Simulation summary

monoclinic hafnium(IV) oxide (space group P2$_{1}$/c), hafnium-site indium paired with hafnium-site tantalum, charge -1, spin 1/2, about C1 symmetry, nucleus: Hf with 7 O at 2.05 to 2.25 Å, 3.43 Å from the atom with the most spin / PBEsol on HSE06 geometries (remark: hardly checked against measurements for such a metal; the isotropic part lacks core polarization) / ¹⁷⁷Hf isotropic hyperfine parameter a$_{iso}$: 10.6 MHz / ¹⁷⁷Hf dipolar HFC A$_{dip}$ (A∥ = A$_{iso}$ + 2A_dip): 0.52 MHz
antipolar Pbca phase of HfO$_{2}$ with La and P substituted on 3.12% and 3.12% of the cation sites, respectively, stress-free, one quasi-random Hf30LaPO64 cell / r²SCAN (remark: not checked against measurements) / relative energy with respect to the ferroelectric Pca2_1 phase: 6.5 meV per formula unit